Simulation summary

DFT (r2SCAN) gives BaSrTiPbO6 (Pmm2, no. 25) a volume of 14.1 Å³/atom. DFT (PBEsol) predicts that a two-dimensional (2D) nanosheet of BiSbSe3 (biaxial strain ε_∥ = +1.5%) has a mean distance to the nearest neighbour of 2.860 Å, a height between the outermost atoms of 6.808 Å, a shortest distance from Bi to its first shell of neighbours of 2.849 Å and a longest distance from Bi to its first shell of neighbours of 3.059 Å. SevenNet-0 (machine-learned potential) gives Sc8P3I3 (C2/m, no. 12) (uniaxial strain ∥ [001]: -1.5%, transverse dimensions constant) an energy relative to the unstrained cell of 2.786 meV/atom and a uniaxial stress, positive in tension of -1.446 GPa. DFT (PBEsol) gives LaScTa2O8 (Cm, no. 8) (ε_biax = -1% in the (001) plane) a longest distance from La to its first shell of neighbours of 2.608 Å and a strain normal to the (001) plane of 0.647 %.